the gas-phase ligand exchange GeH3CH3 + Al(CH3)3 → GeH2(CH3)2 + AlH(CH3)2 / CCSD(T)//ωB97X-D3(BJ) (remark: not checked against measurements) / ΔrH(298 K): 11.8 kJ/mol
zinc-blende GaAs, S–Mg complex (S_As–Mg_Ga), charge 0, atom: As with 3 Ga at 2.42 to 2.43 Å and 1 Mg at 2.55 Å, 2.5 Å from the defect / HSE06 ΔSCF on r2SCAN geometries (remark: such values missed their lab check; one k-point can split like atoms by about 0.3 eV) / change in arsenic 3d binding energy from its perfect-crystal value: -0.44 eV
Cl interstitial in 2:1:1 (In:Ga:Zn) amorphous In-Ga-Zn oxide, charge -1, as a chloride ion, with Cl bonded to Zn at 2.42 Å, In at 2.55 Å, Zn at 2.69 Å / r²SCAN (remark: a learned potential made the glass) / highest harmonic frequency from a partial Hessian of the defect atoms only: 258 cm^-1 / AIM charge q(Cl) of that atom: -0.66 e
reaction Ni(CH3CH(CH2)CH3)Cl* → Ni(CH3C(CH2)CH3)Cl* + H* on Al-terminated NiAl(100) / rev-vdW-DF2 (remark: the barrier may be too low, as DFT didn't follow the whole path) / C–H distance in the transition state, breaking bond: 1.63 Å / ν_imag of the transition state (magnitude, slab frozen): 775 cm^-1 / q_ads(TS), net Bader charge: -2.18 e / zero-point energy correction to the forward activation energy: -0.08 eV